Computed values

| crystal | symmetry | functional | remark | energy of mixing from Ca3SnO and Sr3SnO in the Pm-3m structure [meV/atom] |
|---|---|---|---|---|
| tetragonal SnCa2SrO | P4/mmm | DFT-HSE06 | doubtful: the cell and its end members may not have kept one structure | 25.28 |